DFT results

r²SCAN+rVV10 predicts that an O atom (bonded to W; accepting an H bond from O) of intact adsorbed WOCl4 on hydroxylated α-Al2O3 (0001) facet with bridge-bonded OH at a surface concentration of 15.3/nm² (coverage 0.73 × 10¹⁴ cm⁻²) (remark: a bond of the surface opens) has a length of the O–W bond of 1.70 Å, a H···acceptor distance of the hydrogen bond accepted from O of 1.86 Å and a vertical position with respect to the top non-H surface atom prior to adsorption of 2.5 Å.